Calculated properties

- AgAs2 (P21/c), (001) surface, 7.7 Å film: r²SCAN work function 5.01 eV
- AgCu3In (P-1), (001) surface plane, 6.1 Å film: HSE06 work function 3.99 eV